Calculated properties

orthorhombic HfTaB2 in No. 38 was studied in r2SCAN, where its shear modulus of elasticity equals 197 GPa and its modulus of elasticity equals 467 GPa.
monoclinic Sn5Se7 in No. 12 was studied in r2SCAN, where its shear modulus of elasticity equals 16 GPa and its modulus of elasticity equals 40 GPa.
Within r2SCAN, monoclinic Ti4Se in No. 13 is found to have a shear modulus of elasticity of 37 GPa and a modulus of elasticity of 100 GPa.
tetragonal Mn3Ni7Ge2 in No. 139 was studied in r2SCAN, where its shear modulus of elasticity equals 75 GPa and its modulus of elasticity equals 198 GPa.
Within r2SCAN, HoVO4 in I41/a is found to have a shear modulus of elasticity of 67 GPa and a modulus of elasticity of 177 GPa.
Within r2SCAN, hexagonal Mo4Ni3 in No. 191 is found to have a shear modulus of elasticity of 94 GPa and a modulus of elasticity of 251 GPa.
Within r²SCAN+rVV10, orthorhombic La7Pb3O2 in No. 65 is found to have a shear modulus of elasticity of 32 GPa and a modulus of elasticity of 83 GPa.
Within r²SCAN+U, perovskite CaMoO3 is found to have a shear modulus of elasticity of 86 GPa and a modulus of elasticity of 222 GPa.
Within r2SCAN, titania-II in No. 60 is found to have a shear modulus of elasticity of 94 GPa and a modulus of elasticity of 248 GPa. Experimentally, TiO2 (phase not stated) has a shear modulus of 113 GPa (polycrystal, 298 K). Experimentally, TiO2 (rutile, P42/mnm) has a Young's modulus of 293 GPa (isotropic average).
tetragonal Ta5W4 in No. 139 was studied in r2SCAN, where its shear modulus of elasticity equals 73 GPa and its modulus of elasticity equals 200 GPa.
Within r2SCAN, rhombohedral ordered ScTe0.5S0.5 in No. 160 is found to have a shear modulus of elasticity of 55 GPa and a modulus of elasticity of 137 GPa.
Within PBEsol, tetragonal KTbTe4 in No. 125 is found to have a shear modulus of elasticity of 18 GPa and a modulus of elasticity of 44 GPa.
hexagonal BaCuBi in No. 194 was studied in r²SCAN+rVV10, where its shear modulus of elasticity equals 30 GPa and its modulus of elasticity equals 73 GPa.
rhombohedral FeCo5Ga4 in No. 166 was studied in r2SCAN, where its shear modulus of elasticity equals 96 GPa and its modulus of elasticity equals 247 GPa.
Cs2Cu2TiTe4 in C222 was studied in r²SCAN+rVV10, where its shear modulus of elasticity equals 17 GPa and its modulus of elasticity equals 43 GPa.
tetragonal NdCoGe in No. 129 was studied in r2SCAN, where its shear modulus of elasticity equals 45 GPa and its modulus of elasticity equals 113 GPa.